Simulation summary

PET-OMAD-S+D3(BJ) (machine-learned potential) predicts that rhombohedral ordered SnS1.75Se0.25 (R3m) (-2% uniaxial strain along [0001]) has a volume of 22 Å³ per atom. DFT-LDA gives Ge9Si (R3m) (+2.4% biaxial strain in the (0001) plane) a strain along the (0001) plane normal of -0.961 %. GGA-PBEsol gives hexagonal Co2Si (P63/mmc) (remark: doubtful: it includes the strain energy of another functional's geometry) a ΔEf of -0.4 eV per atom. Measurements on Co2Si (Pnma) find a formation enthalpy of -27.6 kcal/mol (298 K, listed as formation energy). WC predicts that VS (R-3m) has a largest local spin magnetic moment μ_spin of 2.122 Bohr magnetons.